{"formula": "Zr3N2", "sg": "R3m", "case": "(11-20) surface plane, thickness t = 8.0 Å", "xc": "DFT (LDA)", "vacuum work function [eV]": 3.46}
{"formula": "Nb2Mo3S7Se3", "case": "neutral Nb-on-Se antisite (Nb_Se) (site 2 of 3) in a sheet, 30-atom supercell", "xc": "DFT (PBEsol)", "remark": "doubtful", "vacuum work function [eV]": 5.75}
{"formula": "IrPtSi", "sg": "F-43m", "case": "(110) surface plane, thickness t = 8.0 Å", "xc": "hybrid DFT (HSE06)", "vacuum work function [eV]": 5.11}
{"formula": "CaTi2N3", "sg": "Immm", "case": "(010) surface, 10.3 Å film", "xc": "DFT (r2SCAN)", "vacuum work function [eV]": 2.78}
{"formula": "V3Mo2Ru", "sg": "P4/mmm", "case": "(101) surface, 11.4 Å film", "xc": "optB88-vdW", "vacuum work function [eV]": 4.05}
{"formula": "Ta3MoGa2C2", "sg": "P3m1", "case": "(11-20) surface plane, thickness t = 6.2 Å", "xc": "HISS+SOC", "vacuum work function [eV]": 3.84}
{"formula": "FePt3Ga", "sg": "C2/c", "case": "(100) surface plane, thickness t = 8.7 Å", "xc": "r2SCAN+rVV10", "vacuum work function [eV]": 5.11}
{"formula": "Ag3Te", "sg": "P63/mmc", "case": "(0001) surface plane, thickness t = 7.1 Å", "xc": "DFT (r2SCAN)", "vacuum work function [eV]": 4.12}
{"formula": "TiRuPtAl", "sg": "P4mm", "case": "(110) surface plane, thickness t = 8.9 Å", "xc": "DFT (PBEsol)", "vacuum work function [eV]": 4.63}
{"formula": "HfTa4Si3", "sg": "I4/mcm", "case": "(101) surface plane, thickness t = 6.8 Å", "xc": "optB88-vdW", "vacuum work function [eV]": 3.81}
{"formula": "TaAuAl", "sg": "P4/nmm", "case": "(001) surface plane, thickness t = 8.7 Å", "xc": "HSE12s", "remark": "doubtful", "vacuum work function [eV]": 4.43}
{"formula": "HfSb2", "sg": "I4/mcm", "case": "(101) surface, 9.0 Å film", "xc": "DFT (r2SCAN)", "vacuum work function [eV]": 4.87}
{"formula": "NbWMo4", "sg": "Cmm2", "case": "(100) surface, 9.5 Å film", "xc": "MVS", "vacuum work function [eV]": 3.95}
{"formula": "rutile MoO2", "sg": "P42/mnm", "case": "(110) surface, 9.8 Å film", "xc": "DFT (r2SCAN)", "vacuum work function [eV]": 4.22, "measured": "MoO2 (P21/c): work function = 5.9 eV (photoemission spectroscopy)"}
{"formula": "Ni", "sg": "R-3m", "case": "(10-11) surface plane, thickness t = 10.5 Å", "xc": "DFT (PBEsol)", "vacuum work function [eV]": 5.11, "measured": "Ni (Fm-3m): work function = 5.03 eV (Richardson plot, bulk metal, thermionic emission)"}
{"formula": "FePt2", "case": "film, in (10-10) orientation,, thickness of about 15 Å, with substitution of the outermost Fe by Mn", "xc": "DFT (PBEsol)", "vacuum work function [eV]": 4.51}
{"formula": "LaSc5Zn4", "case": "film, in (101) orientation,, about 10 Å thick, orientation given in the ordered crystal's axes, with zirconium in place of the outermost scandium", "xc": "DFT (PBEsol)", "vacuum work function [eV]": 3.70}
{"formula": "Fe3Pt4Ni2", "sg": "C2/m", "case": "(100) surface plane, thickness t = 3.9 Å", "xc": "DFT (r2SCAN)", "vacuum work function [eV]": 4.28}
{"formula": "La2Pd6Al", "sg": "P-3m1", "case": "(10-10) surface plane, thickness t = 14.9 Å", "xc": "HSE12s", "vacuum work function [eV]": 3.15}
{"formula": "In2CoNiSb2", "case": "film, in (11-20) orientation,, ~9 Å thick ({110} of the parent cubic lattice), outermost Co replaced by Ag", "xc": "WC", "vacuum work function [eV]": 4.18}
{"formula": "Pd6Cu2Ge", "sg": "P-62m", "case": "(10-10) surface plane, thickness t = 6.3 Å", "xc": "hybrid DFT (HSE06)", "remark": "doubtful", "vacuum work function [eV]": 4.66}
{"formula": "Ca3Ni4In4", "sg": "I-43m", "case": "(001) surface plane, thickness t = 7.7 Å", "xc": "DFT (LDA)", "vacuum work function [eV]": 4.26}
{"formula": "MoRu2Al", "case": "(110) film, about 8 Å thick", "xc": "DFT (PBEsol)", "vacuum work function [eV]": 4.85}
{"formula": "Mg2RhAu", "sg": "P4/mmm", "case": "(110) surface plane, thickness t = 6.9 Å", "xc": "HISS+SOC", "vacuum work function [eV]": 4.22}
{"formula": "Ag4Al3", "sg": "Cm", "case": "(010) surface plane, thickness t = 4.4 Å", "xc": "HISS", "vacuum work function [eV]": 4.46}
{"formula": "Sc4RhCu2Ga", "sg": "R-3m", "case": "(10-10) surface plane, thickness t = 5.3 Å", "xc": "DFT (r2SCAN)", "vacuum work function [eV]": 3.40}
{"formula": "BeSe", "case": "substitutional As impurity at the Se site (As_Se) in a sheet, 3.12% As substitution", "xc": "DFT (PBEsol)", "remark": "doubtful", "vacuum work function [eV]": 5.40}
{"formula": "TiPd", "sg": "P4/mmm", "case": "(110) surface plane, thickness t = 21.7 Å", "xc": "hybrid DFT (HSE06)", "vacuum work function [eV]": 4.01}
{"formula": "Mg2ZrRh", "sg": "P4mm", "case": "(110) surface plane, thickness t = 9.2 Å", "xc": "r2SCAN+rVV10", "vacuum work function [eV]": 3.93}
{"formula": "Ti3Fe2Pd", "sg": "P4/mmm", "case": "(110) surface plane, thickness t = 10.1 Å", "xc": "optB86b-vdW", "vacuum work function [eV]": 4.43}
{"formula": "TiTa2Ge2", "sg": "P4/mbm", "case": "(100) surface plane, thickness t = 13.4 Å", "xc": "hybrid DFT (HSE06)", "vacuum work function [eV]": 4.27}
{"formula": "Pt5Cu", "sg": "C2/m", "case": "(110) surface, 10.7 Å film", "xc": "vdW-DF3-opt1", "vacuum work function [eV]": 5.47}